Computed values

1. VCoRhGe (I-4m2): r²SCAN (remark: metallic, and in good metals electrons carry most of the heat) B/G 2.99, P-wave velocity V_P 5.77 km/s, v_t 2.77 km/s, mean sound speed 3.12 km/s, θ_Debye 398 K, κ_L,min 1.2 W/(m·K)
2. Li4NCl (R-3m): r²SCAN B/G 1.30, P-wave velocity V_P 7.12 km/s, v_t 4.39 km/s, mean sound speed 4.84 km/s, θ_Debye 622 K, κ_L,min 1.6 W/(m·K)